Computed values

- triclinic Li₂V(PO₄)F₂ (space group P1̄, triclinic): r2SCAN+U cell volume per atom 10 Å³/atom
- ZrVF6 (space group Fm-3m): HSE06 formation energy from the elements -3.7 eV atom⁻¹